Simulation summary

crystal	space group	case	method	remark	surface energy γ [J m-2]
MgSn(211) slab	#123	-	r2SCAN	-	0.50
Sc4MgIn3(001) slab	#139	-	r²SCAN+rVV10	-	1.56
BaPd3Au2(30-31) slab	#191	-	r2SCAN	-	1.14
HoRuSi2(010) slab	#11	-	r2SCAN	-	1.62
SnH6S2Cl6(221) slab	#198	-	r²SCAN+rVV10	perhaps lowered by a distortion	0.17
Sc3Ga5O12(100) slab	#230	-	r2SCAN	-	1.43
InSnO2(10-11) slab	#166	-	r2SCAN	-	0.66
PdTeI2(1-10) slab	#2	-	r²SCAN+rVV10	perhaps lowered by a distortion	0.31
Ag3AsS4 (silver tetrathioarsenate)	#31	(120) slab	r²SCAN+rVV10	perhaps lowered by a distortion	0.32
PbTi2O6(310) slab	#60	-	r2SCAN	-	1.06
Ge2Te3(01-15) slab	#166	-	r²SCAN+rVV10	-	0.28
Ni2Ga	P63/mmc	(10-10) surface, no spin	r2SCAN	-	1.98
AgCd2AlSe4(110) slab	#121	-	r2SCAN	-	0.40
Y6C3Te2(10-1) slab	#12	-	r2SCAN	-	0.73
CuZnAuSiTe4	I-4	(102) surface	r²SCAN+rVV10	-	0.40
Sr3Al2O6	P21	(001) surface	r2SCAN	may be polar	1.44